Simulation summary

r²SCAN on r²SCAN+rVV10 geometries predicts that a free-standing (110) film of 8 cation layers cut from polar orthorhombic (Pca21) ZrO2 (polar axis c, at -1.5% biaxial strain, bare) (remark: not checked against measurements) has a surface energy γ (mean of both faces, relative to the equally strained crystal) of 1.73 J/m², a ΔE vs. unstrained bulk m-phase (P21/c) of 563.8 meV per cation, an E_rel of the parent bulk at equal strain (ref. unstrained bulk m-phase, P21/c) of 77.1 meV per cation and an absolute difference in E_vac between the top and bottom surfaces of 0.00 eV.

one-shot HSE06 on r²SCAN+rVV10 orbitals and geometries predicts that a freestanding (-111)-oriented monoclinic HfO2 (P21/c) thin film with a thickness of 5 cation layers (ε∥ = -1.5% (biaxial), no surface passivation) (remark: not checked against measurements) has a surface energy γ (mean of both faces, relative to the equally strained crystal) of 1.06 J/m², a ΔE vs. unstrained bulk m-phase (P21/c) of 308.3 meV per cation and an E_rel of the parent bulk at equal strain (ref. unstrained bulk m-phase, P21/c) of 28.1 meV per cation.

r²SCAN on r²SCAN+rVV10 geometries predicts that a Pca2_1 Hf0.5Zr0.5O2 (111) slab in vacuum (6 cation layers) (spontaneous polarization along c, Hf/Zr/Hf/Zr plane sequence, 1 OH⁻/45 Å² added to the + face, 1 H⁺/45 Å² to the − face) (remark: not checked against measurements) has a surface energy γ (mean of both faces, relative to the crystal and free H2O at 0 K) of 1.01 J/m², a relative energy (references: bulk monoclinic P21/c and free H2O, 0 K) of 293.5 meV per cation, a parent-crystal ΔE vs. bulk monoclinic (P21/c) of 54.6 meV per cation and an E(products) − E(reactants) per pair of charges put on the faces when the bare slab takes up H2O of -2.443 eV.

LDA on r²SCAN+rVV10 geometries predicts that a free-standing (100)-oriented anatase TiO2 film (I41/amd, 8 cation layers thick) (2×1 cell, with 4 × (O replaced by 2 F) on each face per 72 Å² cell) (remark: not checked against measurements) has a surface energy γ (mean of both faces, relative to the crystal and free HF and H2O at 0 K) of -0.54 J/m², a reaction energy relative to the bare film per O replaced by 2 F, consuming HF and releasing H2O (negative if favorable) of -1.628 eV and an absolute difference in E_vac between the top and bottom surfaces of 0.00 eV.

RPBE//rev-vdW-DF2 gives the (111) surface plane of Rh in Fm-3m, #225 (remark: not checked against measurements) a surface energy γ of 1.80 J/m².

r²SCAN on r²SCAN+rVV10 geometries gives a free-standing (001) film of 6 cation layers cut from θ (C2/m) Al2O3 (indexed on a 11.8 × 2.9 × 5.6 Å cell, 2×1 cell, with 3 H2O taken up on each face per 34 Å² cell) (remark: the same calculation in r2SCAN+rVV10 missed its lab check) a surface energy γ (mean of both faces, relative to the crystal and free H2O at 0 K) of -0.49 J/m² and an energy of adsorption on the initially bare film, per H2O (negative when energetically favoured) of -2.131 eV.